First-principles data

Within r2SCAN+rVV10, the reaction Hf(NMe2)4 → C8H23HfN4* + H* (by C-H scission; Hf(NMe2)4 = tetrakis(dimethylamido)hafnium) at a full inhibitor layer of methanethiol (bound by MeSH → CH3S* + ½ H2; 8.1 per nm²), less one molecule per cell, on bare W(110) (1.48 nm² cell) (remark: not checked against measurements; an unconfirmed saddle; the reference layer relaxed to a lower form) is found to have a saddle-point energy relative to the isolated reactants of 1.83 eV, an activation energy from the adsorbed state of 2.65 eV and a ΔE_TS, inhibited minus uninhibited surface, each at its best site of 5.45 eV.
A Cl atom (bonded to Hf; one of 3 alike) of intact adsorbed HfCl4 on adsorbate-free Ge(100) with buckled Ge-Ge dimers in a p(2×2) arrangement (coverage 0.78 per nm²) was studied in r2SCAN ΔSCF on r2SCAN+rVV10 geometries (remark: its lab check passed, but had no case like this), where its Cl 2p3/2 binding energy (referenced to the vacuum level of the adsorbate-free surface, calibrated to one measured line) equals 203.31 eV.
Within DFT-r2SCAN, an O atom (bonded to 1 In, 1 Ga and 2 Zn; to 1 In and 3 Zn without the defect; 2.73 Å from the defect) at interstitial H (charge -1; as H on metal; nearest metals Zn at 1.6 Å, Zn at 1.8 Å, Ga at 3.0 Å, Zn at 3.4 Å and Zn at 3.4 Å) in a-InGaZnO4 model prepared by cooling at 3 K/ps (remark: not checked against measurements; a learned potential made the glass; usually not the lowest form at this charge; includes a lasting rearrangement of the glass; without the cell's charged background, about 0.2 eV higher per unit of positive charge; with the core hole its sign may differ) is found to have an initial-state O 1s core-level shift (CLS) from the mean O binding energy in the defect-free film of -0.21 eV and an initial-state O 1s core-level shift (CLS) from the same atom's binding energy in the pristine structure of -0.01 eV.
Within r2SCAN+rVV10, SiH2(NEt2)2 adsorbed on α-cristobalite SiO2(101) with 4.9 Si-CH3 per nm² (coverage 0.61 per nm², intact) is found to have a distortion energy of the surface on adsorption of 0.03 eV, an E(adsorbate in adsorbed geometry) − E(relaxed free adsorbate) of 0.07 eV, an interaction term of the adsorption energy, with adsorbate and surface in their deformed geometries of -0.66 eV and a nonlocal dispersion contribution to the adsorption energy of -0.51 eV.
A carbon-on-oxygen substitution in HZO (space group No. 7) (polar orthorhombic phase, Hf and Zr in alternate (001) planes, charge -2, on the O site with 2 Hf at 2.12 to 2.24 Å and 2 Zr at 2.15 to 2.26 Å, atom: O with 2 Hf at 2.10 to 2.16 Å and 1 Zr at 2.12 Å, 4.2 Å from the defect) was studied in PBEsol ΔSCF on r2SCAN geometries (remark: such values missed their lab check), where its O 1s BE shift referenced to the same crystallographic site in the pristine host equals -0.48 eV and its O 1s core-level binding energy shift relative to the average over O sites in the perfect crystal equals -0.70 eV.
Within DFT-PBEsol, La3TiSb5 (space group No. 193) (r2SCAN structure) (remark: without dispersion, so weakly bound layers or chains may lie too far apart) is found to have an areal ballistic conductance for transport normal to the (0001) plane of 0.304 ×10¹⁵ S/m², an areal ballistic conductance for transport normal to the (10-10) plane of 0.140 ×10¹⁵ S/m², an areal ballistic conductance for transport normal to the (11-20) plane of 0.142 ×10¹⁵ S/m² and an areal ballistic conductance for transport normal to the (10-11) plane of 0.275 ×10¹⁵ S/m².
triclinic iridium ditelluride (r2SCAN structure, axes a < b < c) was studied in DFT-HSE06 (remark: without dispersion, so weakly bound layers or chains may lie too far apart), where its product of bulk resistivity and electron mean free path ρ_0λ (constant λ, conductivity averaged over directions) equals 29.1 ×10⁻¹⁶ Ω m².
A silver-on-nitrogen substitution in tungsten mononitride (space group No. 221) was studied in optB86b-vdW on r2SCAN geometries (remark: not checked against measurements), where its E_sol(Ag) vs. bulk Ag and N2 equals 5.37 eV.
Within transition-state theory on rev-vdW-DF2//r2SCAN+rVV10, the reaction [C2H2N3]* + HfCl4 → Cl* + [C2H2N3]HfCl3 at a full inhibitor layer of 1,2,4-triazole (bound by triazole + NH2* → C2H2N3* + NH3; 3.4 per nm²), less one molecule per cell, on amorphous Si3N4 with surface densities of 4.3 NH2 and 4.3 NH per nm² (1.16 nm² cell, gas at 10 Pa) (remark: not checked against measurements; from a constrained structure, not a true saddle; its edge-sharing tetrahedra may be unusually reactive; one patch of a glass that a learned potential made; the slab has a lower form; with estimated vibrations) is found to have an E_a(from adsorbed state, 250 °C) in the Arrhenius rate law of 2.25 eV, a log10(k/s⁻¹) from the adsorbed state at 250 °C of -8.6, a log10(k_rev/s⁻¹) at 250 °C of 3.6 and a lg of the reactive collision probability at the surface at 250 °C of -8.1.
an interstitial O2 molecule in amorphous In-Ga oxide (In:Ga = 1:2) (at a site beside a void where it rests at charge 0 as a triplet O2 molecule, with O bonded to no metal, and O bonded to no metal) was studied in HISS (remark: a learned potential made the glass; not checked against measurements, and a related check on crystals missed; one site in one model; includes a lasting rearrangement of the glass), where its transition level (0/2-) below E_c equals 1.44 eV and its double acceptor level (-/2-) below E_c equals 1.33 eV.
The reaction O-H* + HfCp2Me2 → O-Hf(C5H5)Me2* + CpH (HfCp2Me2 = bis(cyclopentadienyl)dimethylhafnium) at a full inhibitor layer of (dimethylamino)trimethylsilane (bound by SiMe3(NMe2) + H* → SiC3H9* + C2H7N; 2.5 per nm²), less one molecule per cell, on amorphous HfO2 surface bearing 6.7 OH groups per nm² (1.19 nm² cell, gas at 10 Pa) was studied in transition-state theory on ωB97M-V//r2SCAN+rVV10 (remark: not checked against measurements; from a constrained structure, not a true saddle; one patch of a glass that a learned potential made; with estimated vibrations), where its log10(k/s⁻¹) from the adsorbed state at 250 °C equals -12.9.
P randomly substituted for Cu in copper (space group No. 225) (2.9 per 100 lattice sites) was studied in DFT-PBEsol, where its density of states at the Fermi level equals 0.29 states/(eV atom).